monoclinic ZrO2 (P21/c), Si on Zr's site next to Si on Zr's site, in its lowest form at each charge by HSE06 hybrid DFT (remark: not checked against measurements) → minimum principal component of the elastic dipole tensor for q = 0 (positive = expansive) -24.6 eV, intermediate eigenvalue of the elastic dipole tensor in charge state 0 (positive for lattice expansion) -10.8 eV, largest eigenvalue of the defect force-dipole tensor at charge 0 (positive when the defect expands the lattice) 1.8 eV
amorphous WO3, reaction W-O + H2O → W-OH + H-O of one molecule with one W-O bond, at one 1.76 Å bond picked for a low transition state, with the attacked W bonded to 5 O, and the leaving O to 2 W at an angle of 126° to the bond by r2SCAN on r2SCAN+rVV10 geometries (remark: barely checked against measurements; a learned potential made the glass; other bonds change too; its cells are open ones, with large voids; probably about 0.2 eV too low, to judge by coupled cluster on molecules; the search is unsure in glasses with a metal) → energy of the activated complex relative to the free gas and the bare glass -0.25 eV, energy barrier relative to the most stable pre-reaction complex at the bond 0.38 eV
ZnTe, Sb$_\text{Zn}$, most stable geometry for each charge state by HSE06 hybrid DFT (remark: not checked against measurements) → relaxation volume ΔV$_{rel}$ of the 0 charge state 23.6 Å3, formation energy sensitivity to equibiaxial tensile strain in the (001) plane for the defect with charge 0, ∂E$_{form}$/∂ε -65 meV/%, dE_f/dε for uniaxial stress ∥ [110] (ε > 0 in tension, q = 0, min. over orientations) -42 meV/%, dE_f/dε for uniaxial stress ∥ [110] (ε > 0 in tension, q = 0, max. over orientations) -22 meV/%
amorphous As2Se3, one CH4 molecule, at one cell's lowest site, centred 2.72 Å from the nearest atom of the undisturbed glass, closest contact H to Se 3.02 Å, at rest by r2SCAN+rVV10 (remark: a learned potential made the glass) → net Bader charge on the molecule -0.04 e, maximum bond length in the molecule 1.094 Å, max. glass-atom displacement 2.82 Å, strain energy E$_{strain}$ of the host glass 0.08 eV, locked-in strain energy following removal of the guest species 0.07 eV
indium zinc oxide (amorphous, 1 In per 3 Zn), 15 O atoms (those within 4 Å of the defect) at an O vacancy holding one H (charge -1; as H on metal; the missing O was bonded to 1 In and 3 Zn; nearest metals Zn at 1.9 Å, Zn at 2.0 Å, Zn at 2.1 Å, In at 2.2 Å and Zn at 3.1 Å) by r2SCAN meta-GGA (remark: not checked against measurements; a learned potential made the glass; it may ionize in a larger cell; metals trap two of the electrons, and in HSE06 such forms are almost never as stable as charge +1; without the cell's charged background, about 0.2 eV higher per unit of positive charge) → mean O 1s binding energy shift in the initial-state approximation, relative to the same atoms without the defect -0.07 eV
tetragonal SrTiO$_3$, Cr$_\text{Ti}$, charge state 0, total spin 1, approximate point group C1 by r2SCAN on HSE06 geometries (remark: some of the distortion may be the host's own) → spin population summed over all Cr atoms 1.87 electrons, spin population summed over all O atoms 0.06 electrons, spin population summed over all Sr atoms 0.01 electrons, spin population summed over all Ti atoms 0.06 electrons
reaction IrO(MeCp)* → Ir(MeCp)* + O* on Ir(100) by optB88-vdW//rev-vdW-DF2 (remark: the same calculation in rev-vdW-DF2 missed its lab check; an adsorbate's ring lies on the surface, and has nearly left its metal) → forward barrier E$_a$,fwd, referenced to the adsorbed reactant 0.60 eV
AlN, nearest-neighbor Ge$_\text{Al}$–Mg$_\text{Al}$ pair, charge +1, spin 1/2, about Cs symmetry, nucleus: N with 3 Al at 1.91 Å and 1 Mg at 2.20 Å, with the most spin by DD-PBE0 on HSE06 geometries → ¹⁴N isotropic hyperfine coupling constant 16.0 MHz, nitrogen-14 anisotropic hyperfine parameter (A∥ − a)/2 30.7 MHz, ¹⁴N quadrupole coupling constant e²qQ/h 5.16 MHz, Voronoi spin population of the atom 0.648 electrons
the reaction RuCp2* → Ru(cyclo[CCHCHCHCH])(Cp)* + H* on Ru(0001) precovered with 3.8 CO per nm², 1.59 nm² cell by rev-vdW-DF2 (remark: this method missed its lab check on clean surfaces' barriers) → forward barrier E$_a$,fwd, referenced to the adsorbed reactant 0.33 eV, TS energy shift, covered minus clean surface, gas-referenced -0.27 eV
cubic TaN (Fm-3m, no. 225), free-standing 0.38 nm thick (111) film, 3-atomic-layer slab with two Ta-terminated surfaces by r2SCAN meta-GGA → geometry-optimised interlayer separation (layers 1 and 2 from the top) 1.155 Å, geometry-optimised interlayer separation (layers 2 and 3 from the top) 1.155 Å
hexagonal BN (P6$_3$mc, no. 186), wurtzite phase, under uniaxial tensile stress in the [0001] direction by r2SCAN meta-GGA → relative change in volume ΔV/V$_0$ under 12.5% tensile strain 10.6 %
(0001)-oriented wurtzite Al$_{0.67}$Sc$_{0.33}$N between shorted (110)-oriented molybdenum electrodes, 8 cation planes thick, ordered alloy with zigzag chains of the rarer cation, bcc Mo strained to fit the film, abrupt single-domain model, with 1/3 H added for each outermost cation at its top interface, polarized toward the top interface by PBEsol on r2SCAN+rVV10 geometries (remark: the same calculation in HSE06 missed its lab check) → Φ$_n$ (P pointing away from the interface) 0.85 eV, electron Schottky barrier height with polarization pointing toward the interface 1.15 eV, Φ$_p$ (P pointing away from the interface) 2.02 eV, p-type Schottky barrier with polarisation pointing towards the interface 1.73 eV